Computed values

## HfZr2TiS8 in C222
LDA results
remark: doubtful: it includes the strain energy of another functional's geometry
heat of formation: -1.49 eV/atom

## ZrPd₂Zn₂ in P4/mbm, no. 127
rev-vdW-DF2 results
remark: doubtful: it includes the strain energy of another functional's geometry
heat of formation: -0.50 eV/atom

## Ti₂CoNiSi₂ in Pmc2₁, no. 26
OFR2 results
remark: doubtful: it includes the strain energy of another functional's geometry
heat of formation: -0.82 eV/atom

## IrGaAl4 in I41/amd
PET-OMAD-S (machine-learned potential) results
heat of formation: -0.38 eV/atom

## Ga₃AlSeTe₅ in Cm, no. 8
HSE06 results
heat of formation: -0.50 eV/atom

## BaCuSi in P213
r2SCAN+SOC results
remark: doubtful: it includes the strain energy of another functional's geometry
heat of formation: -0.36 eV/atom

## WIr5Al4 in P4/mmm
PET-OMat-S (machine-learned potential) results
heat of formation: -0.80 eV/atom

## GeC₇ in Cm, no. 8
PBEsol results
heat of formation: 0.69 eV/atom

## Y₄AlCl₅ in C2/m, no. 12
PBEsol results
heat of formation: -1.62 eV/atom

## InGa₃AlP₅ in Cm, no. 8
r2SCAN+D4 results
heat of formation: -0.52 eV/atom

## Mg2Pd5Au5 in C2/m
SevenNet-l3i5 (machine-learned potential) results
heat of formation: -0.38 eV/atom

## BaPbTaNbO₆ in I4/mmm, no. 139
MACE-MPA-0 (machine-learned potential) results
heat of formation: -2.56 eV/atom